Calculated properties

Compound, Symmetry, Theory, Shear modulus [GPa], Young's modulus [GPa], Poisson ratio, Density [g/cm³], Hydrostatic bulk modulus [GPa], Universal anisotropy index
orthorhombic BaRuOF4, "Pbcm, no. 57", r2SCAN meta-GGA, 28.1, 73.1, 0.30, 5.55, 52.9, 1.1
YZrIn6, P4/mmm, r2SCAN meta-GGA, 24.9, 66.8, 0.34, 7.70, 69.8, 0.01
tetragonal Nb-Fe-Al compound NbFeAl2, "P4/mmm, no. 123", r2SCAN meta-GGA, 99.4, 243, 0.22, 5.91, 147, 0.23
BaSiF, R-3m, r2SCAN meta-GGA, 32.3, 81.3, 0.26, 4.43, 56.0, 0.45